Crystal; Symmetry; Case; Functional; Remark; Result
two-atom system of uncharged Ar and Te in free space; -; spin-polarized (unrestricted), lowest state found; scalar-relativistic r2SCAN; -; "⟨S²⟩(R = 2 Å) 0.00; ⟨S²⟩(R = 2.2 Å) 0.00; ⟨S²⟩(R = 2.4 Å) 0.00; ⟨S²⟩(R = 2.6 Å) 2.01; ⟨S²⟩(R = 2.8 Å) 2.01; ⟨S²⟩(R = 3 Å) 2.01"
otherwise hydrogen-terminated Ge(110) surface; -; "band of the twist of SiH2 bonded to C and Ge (mixed with the rock of CH3 bonded to Si; one mode per cell) at the reacting site after the step SiH3CH3(g) → SiH2CH3* + H* (at two bonded surface atoms (bare Ge and bare Ge)), slab model with a cell area of 1.4 nm²"; rev-vdW-DF2; the product may have lower forms; vibrational frequency in the harmonic approximation 579 cm^-1
AlN with 12.5% cation-site B doping in the layered-hexagonal (h-BN-type) phase, layers held planar; -; unstressed, disorder represented by a single Al42B6N48 quasirandom cell; HSE06 on r2SCAN+rVV10 geometries; not checked against measurements; ΔE relative to wurtzite 292.4 meV per formula unit
TiO2 in the rutile structure; -; (111) layer strained 50% of the way to a lattice match with WO2, symmetry C2/c, ideal rutile parent-cell axes, a ≤ b; PBEsol on r2SCAN+rVV10 geometries; not checked against measurements; "average titanium Born charge along a 5.76 e; average Ti Born charge Z* parallel to b 5.76 e; ⟨Z*cc⟩ of Ti 7.46 e; average oxygen Born charge along a -2.88 e; average O Born charge Z* parallel to b -2.88 e; ⟨Z*cc⟩ of O -3.73 e"
pristine (010) facet of Pnma NiSi (smallest lattice constant b); -; "surface Si atom (bonded to 4 Ni and Si, and to Br of the adsorbate; 0.1 Å above the adsorbate-free surface's top heavy atom) beside adsorbed atomic Br, surface coverage 0.89 nm⁻²"; r2SCAN ΔSCF on r2SCAN+rVV10 geometries; "its lab check passed, but had no case like this; the thin slab distorts; the surface is metastable, as it has a lower form"; "Si 2p3/2 BE (vs. EF, one-point calibration to experiment) 99.78 eV; silicon 2p3/2 core-electron binding energy shift (ΔCEBE) from the same level in the substrate 0.21 eV; Si 2p3/2 BE shift from the substrate line (initial-state part only) 0.16 eV; final-state (screening) contribution to the Si 2p3/2 binding energy shift from the substrate line 0.05 eV"
amorphous InGaO_x (In/Ga = 1/5); -; "In atom (with a share of the trapped electrons; neighbours O at 2.23, 2.43, 2.44 and 2.44 Å; nearest metal Ga at 3.04 Å; 2.01 Å from the defect) at an O vacancy holding one H (charge -1; as H on metal; the missing O was bonded to 1 In and 2 Ga; nearest metals Ga at 1.9 Å, In at 2.0 Å, Ga at 2.4 Å, Ga at 3.4 Å and Ga at 3.6 Å)"; LAK ΔSCF on r2SCAN geometries; "not checked against measurements; a learned potential made the glass; metals trap two of the electrons, and in HSE06 such forms are almost never as stable as charge +1; without the cell's charged background, about 0.2 eV higher per unit of positive charge"; In 3d XPS binding energy shift vs. the mean over In atoms in the defect-free film -0.58 eV
gas-phase dissociative electron attachment e⁻ + HfF4(NHMe2) → HfF4⁻ + HNMe2; -; -; B2GP-PLYP-D3(BJ)//ωB97X-D3(BJ); not checked against measurements; thermochemical threshold Eth(0 K) 0.88 eV
gaseous SnBrI3⁺; -; doublet, cation of: bromotriiodotin; ωB97X-D3(BJ); -; "zero-point energy correction 0.079 eV; lowest harmonic vibrational frequency 40 cm^-1; maximum harmonic vibrational wavenumber 318 cm^-1"
an intermediate of the gas-phase insertion AlH(CH3)2 + SiCl2 → Al(SiHCl2)(CH3)2; -; singlet, with both the old and the new bonds, off the path; ωB97M-V//ωB97X-D3(BJ); not checked against measurements; relative enthalpy ΔH at 298 K (isolated reactants taken as zero) -123.1 kJ mol⁻¹
short-circuited Ti/wz-Al0.67Sc0.33N/Ti heterostructure with all layers (0001)-oriented; -; 8 cation layers thick, ordered alloy with zigzag minority-cation chains, hcp Ti strained to match the film, single domain; spin-polarized r2SCAN+rVV10 on geometries relaxed without spin; "the same calculation in r2SCAN+rVV10 missed its lab check; an electrode reconstructed; an interface reacted; includes any change in the interface's bonding"; Φn(P away from electrode) − Φn(P toward electrode) -0.27 eV
RuAl; Pm-3m; under [110] uniaxial tensile stress; RPBE; past the first instability in r2SCAN; "true stress σ at a tensile strain of 17.5% 29.9 GPa; true stress σ at a tensile strain of 20% 31.5 GPa; true stress σ at a tensile strain of 22.5% 32.5 GPa; true stress σ at a tensile strain of 25% 32.9 GPa; true stress σ at a tensile strain of 27.5% 32.9 GPa; true stress σ at a tensile strain of 30% 32.4 GPa"
MoO2Cl2 adsorbed on bare rutile SnO2(110); -; coverage 0.78 per nm², intact; r2SCAN+rVV10; "partly dissociated, with a bond stretched by over 18%; at best metastable, as a reacted form is lower in r2SCAN+rVV10; a bond of the surface opens"; "E_def(surface) 4.19 eV; deformation energy of the adsorbate 3.76 eV; interaction energy of adsorbate and substrate frozen in their adsorbed geometries -10.00 eV; nonlocal dispersion contribution to the adsorption energy -0.42 eV; ΔE_ZPE on adsorption 0.04 eV; top harmonic vibrational wavenumber of the adsorbate 1046 cm^-1"
aqueous cleavage of the Si-O bond of Si-OH at a corner of the cube Si8O12, whose other corners bear H (a cluster model of SiO2) by HF2⁻; -; with 3 extra explicit water molecules and 1 M etchant, via an associative route; PBE0-D3(BJ)/SMD//B3LYP-D4; "this method missed its lab check; in ωB97M-V/SMD it lies below a neighboring minimum, so is no barrier from that side"; G(TS1) − G(separated reactants) for Si–F bond formation with H transfer at 25 °C 22.8 kJ mol⁻¹
dissociative electron ionisation of an isolated FeCl molecule into Fe⁺, neutral Cl and 2 outgoing electrons; -; -; PBE0-D3(BJ)//ωB97X-D3(BJ); "not checked against measurements; a ground state's spin is unsure"; thermochemical threshold Eth(0 K) 11.35 eV
Si(001)-(2×1):H; -; "reaction BCl3(g) + H* → BCl2* + HCl(g) (exchange with a surface group; the two bonds swap partners) at a surface Si atom, 2.36 nm² simulation cell"; transition-state theory on HSE06-D3(BJ)//r2SCAN+rVV10; not checked against measurements; "log10 k (s⁻¹) for barrier crossing from the adsorbed state, 800 °C 5.8; log10 k (s⁻¹) for barrier crossing from the adsorbed state, 1000 °C 6.8"
polar orthorhombic HfO2 (space group 29) with cation-site Mg at 3.12% and compensating O vacancies on 1.56% of the O sublattice; -; (111) layer under equibiaxial strain of 0%, one Hf31MgO63 special quasi-random cell, domain-wall-free polarization reversal through the tetragonal phase; DFT (LDA); "not checked against measurements; the tetragonal structure is distorted"; "ferroelectric switching barrier 62.7 meV per formula unit; energy difference between the reversed and initial states at fixed dopant positions 9.1 meV per formula unit; spontaneous polarization Ps (half the switched charge along c) 52.6 μC/cm²"
adlayer of atomic C on Si-terminated PtSi(011) (axes b < a < c); -; periodic surface cell of 1.58 square nanometres; rev-vdW-DF2; not checked against measurements; "adsorbate formation energy averaged over the layer, 0.6 nm⁻², with chemical potentials set by CH4(g) and H2(g) 3.39 eV; adsorbate formation energy averaged over the layer, 2.5 nm⁻², with chemical potentials set by CH4(g) and H2(g) 3.12 eV; adsorbate formation energy averaged over the layer, 5.1 nm⁻², with chemical potentials set by CH4(g) and H2(g) 3.10 eV"
reaction Si2* → 2 Si* on Si-terminated TaSi2(10-12); -; -; harmonic transition-state theory on rev-vdW-DF2; "this method missed its lab check on barriers; the saddle has no imaginary mode on a rigid slab; the surface itself rearranges"; log10 of the reverse rate coefficient in s⁻¹ per surface site at 300 °C, for unit coverages of the reacting species 9.1
ZnTe; -; Re incorporated on the Zn sublattice; DFT-HSE06; "spin-orbit coupling matters here, and is left out; less sure for a partly filled d or f shell"; "E(+/0) - E_VBM 0.97 eV; donor ionization energy (+/0) 1.36 eV"
Mo(110), with half a layer of O in threefold hollows (2×1); -; "Cl atom (in Cl4Ta; bonded to Ta, and to 2 Mo of the surface) of reacted TaCl5 (split into Cl4Ta (on Mo and O) and Cl (on Mo)), coverage 0.89 per nm²"; PBEsol ΔSCF on r2SCAN+rVV10 geometries; "not checked against measurements; other products may be lower"; ΔEB(Cl 2p3/2) vs. the mean for inequivalent Ta-bound Cl in TaCl5(g) after adding the work function Φ of the adsorbate-free surface -1.77 eV
wurtzite-type Ga0.75Sc0.25N with indium substituted on 16.7% of the cation sites; -; unstressed, disorder represented by a single Ga28Sc12In8N48 quasirandom cell; DFT-r2SCAN; the same calculation in r2SCAN+rVV10 missed its lab check; "high-frequency relative permittivity ε∞ perpendicular to c 5.87; high-frequency relative permittivity ε∞ along c 6.06"
polar orthorhombic (Pca21) ZrO2 with C on 6.25% of the cation sites; -; stress-free, one quasi-random Zr30C2O64 cell; DFT (LDA); not checked against measurements; "a-axis length 5.205 Å; cell parameter b 5.026 Å; unit-cell dimension along the c axis 5.032 Å"
amorphous In-Ga-Zn oxide (In:Ga:Zn = 4:2:3); -; "O atom (bonded to 2 In and 2 Zn; 3.49 Å from the defect) at interstitial H (charge +1; as a hydroxyl; nearest metals Zn at 2.5 Å, In at 2.6 Å, Ga at 2.6 Å, In at 3.3 Å and Ga at 3.4 Å)"; HSE06 on r2SCAN geometries; "such values missed their lab check; a learned potential made the glass; includes a lasting rearrangement of the glass"; ¹⁷O quadrupole coupling constant (C_Q) 1.45 MHz
amorphous SiO2 with 4.1 OH/nm²; -; "reaction O-H* + Hf(OiPr)4 → O-Hf(OiPr)3* + iPrOH (Hf(OiPr)4 = tetraisopropoxohafnium) at a full inhibitor layer of acetic acid (bound by AcOH + OH* → C2H3O2* + H2O; 3.4 per nm²), less one molecule per cell,, 1.45 nm² periodic slab model"; r2SCAN+rVV10; "not checked against measurements; an unconfirmed saddle; one patch of a glass that a learned potential made; the slab has a lower form"; "ETS relative to the separated reactants -1.03 eV; activation energy Ea referenced to the adsorbed state 0.71 eV; shift of the transition-state energy by the inhibitor, inhibited less uninhibited surface, each at its best site 0.29 eV"
amorphous InGaZnO4 with 6.9 OH/nm²; -; "reaction O-H* + O-Sn(NMe2)3* → (O)2Sn(NMe2)2* + HNMe2 (later ligand exchange; following O-H* + Sn(NMe2)4 → O-Sn(NMe2)3* + HNMe2; the grafted Sn is bonded to two O of the surface), 1.16 nm² simulation cell"; rev-vdW-DF2//r2SCAN+rVV10; "not checked against measurements; one patch of a glass that a learned potential made; other bonds change too"; "reaction energy to the separated products 2.15 eV; reaction energy with products still adsorbed 0.52 eV; E_des (product) 1.63 eV"
the gas-phase dissociative electron attachment e⁻ + Si(nPr)F3 → Si(nPr)F2 + F⁻; -; -; PBE0-D3(BJ)//ωB97X-D3(BJ); not checked against measurements; thermochemical threshold Eth(0 K) 3.56 eV
gaseous AlF3(NHMe2)⁺; -; doublet, in loosely held pieces, cation of: (dimethylamine)trifluoroaluminium; ωB97X-D3(BJ); -; zero-point energy correction 2.705 eV
GaN(0001), with three F for every four top Ga atoms; -; etch step *GaF2 + *N + HF(g) + H2O(g) → *GaF2-F + *N-H + H2O(g) (HF splitting its H-F bond over GaF2 and N, with H2O as the proton's relay), in-plane supercell area: 1.05 nm2; HSE06-D3(BJ)//r2SCAN+rVV10; "not checked against measurements; the polar slab has an unscreened field"; combined adsorption energy of the two reactant molecules before reaction (negative = exothermic) -3.13 eV
gas-phase addition MoO2(acac)2 + NH3 → MoO(acac)2(NH2)(OH); -; acac: acetylacetonate; ωB97X-D3(BJ); -; "interatomic distance of the former H–N bond in the product 4.10 Å; product Mayer bond order for the broken hydrogen–nitrogen bond 0.00; r_Mo–N (new bond, product geometry) 1.94 Å; Mayer bond order of the product's new molybdenum–nitrogen bond 1.25; r_H–O (new bond, product geometry) 0.99 Å; Mayer bond order of the product's new hydrogen–oxygen bond 0.90"
vacant O site near the boundary between non-crystalline Al2O3 and non-crystalline InGaZnO4; -; d = 1.4 Å from interface 2 into a-Al2O3, local coordination 3 × Al; DFT-HSE06; "one site in one model; one charge is only metastable; a nearby site is lower; a lower state of another sort isn't counted; not converged with the cell's size; a lower structure may be missing; this method missed its lab check; includes rebonding"; "vertical CTL (+1 → +2) referenced to the VBM of a-InGaZnO4 1.31 eV; lattice relaxation energy following the vertical +1 → +2 transition 3.21 eV; configuration coordinate displacement ΔQ for the +2/+1 transition 13.8 amu^½ Å"
gaseous bis(1-dimethylamino-2-methyl-2-propoxo)tin (Sn(dmamp)2); -; "C atom (bonded to 3 H and N; one of 4 alike), free molecule"; r2SCAN on r2SCAN+rVV10 geometries; -; "ground-state QTAIM charge of C 0.26 e; net Bader charge of the core-ionized carbon atom, core-hole charge included -0.77 e; CLS_max − CLS_min for C 1s over like atoms (initial state) 0.34 eV"
H_O (one H on an O site) in amorphous In-Ga-Zn oxide with In:Ga:Zn = 1:4:1; -; defect charge -1, H bridging two Ga at 1.62 and 2.15 Å, H to nearest O 2.58 Å; DFT-r2SCAN; "a learned potential made the glass; this method's wavenumbers just missed their lab check"; "wavenumber of the stiffest harmonic H mode 1623 cm^-1; net Bader charge of H -0.48 e"